Cu₂HgSiTeS₃ (Cm) by r2SCAN meta-GGA => conduction-band density-of-states effective mass 0.21 m_e, effective density of states at the conduction band edge at 300 K 2.4e+18 per cm³, ΔE to next CB 1.43 eV, effective mass (holes) 0.83 m_e, hole density-of-states effective mass 2.3 m_e, VB effective density of states at 300 K 9e+19 per cm³
Tm₃GaO₆ (Cmc2₁) by r2SCAN meta-GGA => conduction-band density-of-states effective mass 0.44 m_e, effective density of states at the conduction band edge at 300 K 7.2e+18 per cm³, ΔE to next CB 1.14 eV, effective mass (holes) 2.1 m_e, hole density-of-states effective mass 4.4 m_e, VB effective density of states at 300 K 2.4e+20 per cm³
TaVO₄ (C2/m) by r2SCAN+U => conduction-band density-of-states effective mass 7.2 m_e, effective density of states at the conduction band edge at 300 K 4.9e+20 per cm³, energy of the next same-spin conduction band above the lowest conduction band 0.00 eV, effective mass (holes) 17 m_e, hole density-of-states effective mass 14 m_e, VB effective density of states at 300 K 1.3e+21 per cm³
CsLiNd₂S₄ (Cmcm) by r2SCAN+rVV10 => conduction-band density-of-states effective mass 0.72 m_e, effective density of states at the conduction band edge at 300 K 1.5e+19 per cm³, ΔE to next CB 0.03 eV, effective mass (holes) 1.7 m_e, hole density-of-states effective mass 3.3 m_e, VB effective density of states at 300 K 1.5e+20 per cm³